First-principles data

We ran r2SCAN+U on La$_{2}$ScTiO$_{6}$ (P2$_{1}$/c) and found that its stiffness matrix element C$_{46}$ is -3.6 GPa.